Computed values

DD-r2SCAN gives the point defect Mo(i) in monoclinic HfO2 (net spin 0 μB at charge +6 and 1 μB at charge +5) (remark: an unsure charge correction; such values missed their lab check) a Franck–Condon relaxation energy in charge state +6 after a vertical transition from charge state +5 of 0.90 eV, a Huang–Rhys factor S for relaxation in charge state +6 from the geometry of charge state +5 of 22, an effective vibrational energy ħΩ of the charge +6 state along the +6/+5 configuration coordinate of 34 meV, a Franck–Condon relaxation energy in charge state +5 after a vertical transition from charge state +6 of 0.96 eV, a Huang–Rhys factor S for relaxation in charge state +5 from the geometry of charge state +6 of 23 and an effective vibrational energy ħΩ of the charge +5 state along the +6/+5 configuration coordinate of 34 meV. DFT (r2SCAN) gives a Zn atom (neighbours O at 1.90, 1.93 and 2.00 Å; nearest metal Zn at 2.62 Å; 1.88 Å from the defect) at an O vacancy holding one H (charge 0; as H on metal; the missing O was bonded to 4 Zn; nearest metals Zn at 1.9 Å, Zn at 1.9 Å, Zn at 1.9 Å, Zn at 2.7 Å and Zn at 2.9 Å) in amorphous Ga-Zn oxide (Ga:Zn = 1:5) (remark: a learned potential made the glass; it may ionize in a larger cell; this form is never the stable one in HSE06) a s-like net spin within the atom's PAW radius of 0.049 electrons, a p-projected spin density integrated over the atomic PAW sphere of 0.050 electrons and an on-site d spin population (PAW sphere) of 0.014 electrons. a mean-field microkinetic model on optB88-vdW//rev-vdW-DF2 (worse than guessing on published processes) predicts that thermal-mode ALD Ir on Ir(211) (precursor: Ir(CH2CHCH2)3, co-reactant: O2) (doses: 10 Pa for 2 s then 100 Pa for 10 s, with 5 s purges) (remark: this model missed its lab check; every site acts as a step edge in the model; the precursor already loosens a ligand as it lands; the model has no sink for the precursor's carbon, so any that stays limits growth; unlimited, CVD-like growth from an endless supply of gas, with solid C favoured; may be a numerical spike) has a net Ir gain per ALD cycle at a substrate temperature of 100 °C of 43 atoms/nm². r2SCAN with semicore states predicts that an In atom (bonded to 6 O at 2.07 to 2.31 Å) in amorphous In-Zn oxide (In:Zn = 5:1) (defect-free, quenched sample 1) (remark: such values missed their lab check, which had only other elements; a learned potential made the glass) has a ¹¹⁵In nuclear quadrupole coupling constant (C_Q) of 105 MHz. transition-state theory on CCSD(T)//PBE0-D3(BJ) predicts that the gas-phase reaction SiH3(NEt2) + HF → SiH3F + HNEt2 (remark: not checked against measurements; the barrier from the reactants' complex may be much higher) has a decadic logarithm of the rate per molecule (s⁻¹) at T = 200 °C with 100 Pa of the co-reactant of 0.3, a decadic logarithm of the rate per molecule (s⁻¹) at T = 300 °C with 100 Pa of the co-reactant of 0.6 and a decadic logarithm of the rate per molecule (s⁻¹) at T = 400 °C with 100 Pa of the co-reactant of 0.8. r2SCAN+rVV10 gives vacancy-compensated Mn-doped ZrO2 (monoclinic, P21/c) with 9.38% Mn on cation sites and 4.69% vacancies on O sites (stress-free, one quasi-random Zr29Mn3O61 cell) (remark: not checked against measurements; a more distorted form of the stress-free polar phase is lower) an energy above the polar orthorhombic phase (Pca2_1) of -22.6 meV per formula unit. PBEsol + defect scattering theory predicts that orthorhombic PtSi (space group #62) (remark: not checked against measurements; the crystal distorts easily, so it may depend on the cell) has a residual resistivity per at.% excess Pt in the dilute limit, with Si vacancies as the compensating defect of 33.0 μΩ cm and a residual resistivity per at.% excess Si in the dilute limit, with Pt vacancies as the compensating defect of 73.4 μΩ cm. ωB97M-V//PBE0-D3(BJ) predicts that the gas-phase reaction AlH2(dmap) → AlH2(CH3NCH2CH(CH3)O) + CH3 (dmap: 1-dimethylamino-2-propoxide) (remark: not checked against measurements) has a ΔH_rxn at 298 K of 328.9 kJ/mol.